| formula | space group | theory | optical absorption per unit volume of a small spherical particle in water between 400 and 700 nm [μm²/μm³] | optical absorption per unit volume of a small spherical particle in water between 700 and 1350 nm [μm²/μm³] |
|---|---|---|---|---|
| Sc₂PdAl₈ | P4/mmm | r2SCAN | 11 | 5.1 |